DFT results

a free-standing (011) film of 8 cation layers cut from polar orthorhombic (Pca21) Hf0.5Zr0.5O2 (polar axis c, Hf and Zr in alternate planes, with 1 × (O²⁻ added on the positive face and O²⁻ taken off on the negative face) per 37 Å² cell) was studied in PBEsol on r2SCAN+rVV10 geometries (remark: not checked against measurements; it may have no barrier to the lower form; only metastable), where its vacuum level offset ΔE$_{vac}$ (positive polar face minus negative polar face) equals 1.32 eV.